Formula  Space group  Case  Functional  Result
B2 NiMn  Pm-3m  -0.5% biaxial strain in the (001) plane  DFT-HSE06  density of states N(E) averaged over approximately E<sub>F</sub> ± 0.2 eV 0.124 states/eV per atom; spin polarization around the Fermi energy 99.99 %; maximum local spin moment 3.990 μB
Nb2TiMo  P4/mmm  -  CHGNet 0.3.0 (machine-learned potential)  mean atomic volume 17.3 A^3/atom
tetragonal SnAsO<sub>4</sub>  I-4m2  -  LAK  computed bandgap 0.00 eV
tetragonal UPb<sub>3</sub>  P4/mmm  -  DFT-r2SCAN  magnetization M 0.00 μB per atom